Calculated properties

The etch step CCl4(g) → CCl (on 2 Si and 1 Ti) + Cl (on 1 Si and 1 Ti) + 2 Cl (each on 1 Ti) (CCl4 breaking its C-Cl bond) on bare C54-TiSi2(001) (surface unit cell of 1.57 nm²) was studied in r2SCAN+rVV10 (remark: not checked against measurements; the surface is metastable, as it has a lower form), where its reaction energy (from the separated reactants to the product) equals -8.27 eV.
Within r2SCAN+rVV10//rev-vdW-DF2, O2 adsorbed on Ru/Si-terminated CsCl-type RuSi(110) precovered with 13.4 O per nm² (0.97 nm² cell) (remark: the same calculation in rev-vdW-DF2 missed its lab check on clean surfaces; the surface itself rearranges; the layer rearranges into a higher form than its reference, and a lower one may exist; an adsorbed state may be short-lived; it may split as it lands; the layer has a lower arrangement that the search missed; may include a further rebuilding of the surface) is found to have an adsorption energy (negative if bound) of -2.35 eV.
the aqueous oxidation of the Ge-Ge bond of GeH3-GeH3 (a cluster model of germanium) by H2O2 (etchant conc. 1 M, single-step oxidation, 3 added explicit H₂O) was studied in ωB97M-V/SMD//B3LYP-D4 (remark: this method missed its lab check; B3LYP-D4 and ωB97M-V disagree, so the saddle may be misplaced; probably too high, as this functional overestimates saddles with a long O-O bond; ωB97M-V's barriers for Ge and SiGe are far above those from measured etch rates), where its Gibbs energy barrier at 25 °C (largest rise from the reactants or any minimum reached first) equals 183.1 kJ/mol, its log10 of the Eyring rate per bond in s⁻¹ (25 °C, 1 mol/L of etchant) equals -19.3 and its log10 of the second-order Eyring rate constant per bond in L mol⁻¹ s⁻¹ (25 °C, dilute limit) equals -19.3.
Within RPBE, a single Mo adatom on Co(0001) with Ag in a quarter of its top layer (remark: functionals disagree on its spin; the added element's arrangement is assumed) is found to have a distance to the nearest Co atom (at the easiest hop's saddle) of 2.23 Å, a height above the clean surface's outermost atom (at the easiest hop's saddle) of 1.26 Å, a Bader charge (at the easiest hop's saddle) of 0.41 e and a magnitude of its Hirshfeld spin moment (at the easiest hop's saddle) of 3.19 μB.
Within HSE06 ΔSCF on r2SCAN+rVV10 geometries, a surface O atom (bonded to 2 H and 2 Al; donating 3 H bonds to O; level with the adsorbate-free surface's top heavy atom) beside reacted hexafluoroacetylacetone (enol) (split into C5HF6O2 (with no bond to the surface) and H (on O)) on hydroxylated α-Al2O3(0001) surface with 15.3 bridging OH groups per nm² (coverage = 0.73/nm2) (remark: its lab check passed, but had no case like this; other products may be lower) is found to have a core-level O 1s binding energy (from the vacuum level of the adsorbate-free surface, calibrated to one measured line) of 537.62 eV and a core-level O 1s binding-energy shift (relative to the substrate's own line) of 3.46 eV.
Within RPBE//r2SCAN+rVV10, a full inhibitor layer of butyltrihydroxysilane (bound by Si(nBu)(OH)3 → SiC4H11O3* + ½ H2) on clean tungsten (110) surface (5.4 molecules per nm² in a 1.48 nm² surface cell) (remark: r2SCAN+rVV10 missed its lab check on layers' densities and losses; its electronic state is in doubt) is found to have a mean reaction energy per molecule of -0.20 eV and a reaction energy of putting back the most weakly held molecule of 1.26 eV.
One H2O molecule in hydrogenated amorphous carbon (a-C:H) with 36% H (modelled as C96H54) (at one cell's bottleneck, in a ring of 24 C atoms, centred 1.65 Å from the nearest atom of the undisturbed glass, closest contact H to C 1.77 Å, at the transition state) was studied in r2SCAN+rVV10 (remark: the glass is a bond-switching model; for the intact gas, which may also react with the glass), where its Bader charge of the molecule equals -0.08 e, its longest bond length in the molecule equals 0.970 Å, its largest displacement of an atom of the glass equals 0.54 Å and its strain energy of the glass equals 0.41 eV.
The band of the Zr-O stretch of O bonded to Hf and Zr (mixed with the skeletal bend at Hf bonded to five O; skeletal bend at Zr bonded to three Cl and two O; one mode per cell) at the reacting site after the step Hf-O-H* + ZrCl4 → Hf-O-ZrCl3* + HCl (earlier: HfCl4 binds at O-H and loses Cl as HCl, then H2O replaces the grafted group's Cl with OH, releasing HCl (three times)) on hydroxylated α-cristobalite SiO2(101) (single silanols, 4.9 OH/nm²) (1.6 nm² supercell) was studied in DFT-PBEsol (remark: not checked against measurements; the product may have lower forms; less sure, as it couples to atoms that were held), where its infrared intensity (per cell, field normal to the surface) equals 13 km/mol.